Compound; Symmetry; Case; Method; Result
AgCuIn₂Se₂Te₂; P1; applied [010]–[100] shear of +0.75%; DFT-HSE06; calculated band gap 0.9 eV
Al₂InN₃; P3m1; -; DFT-PBEsol; volume 12 Å³ per atom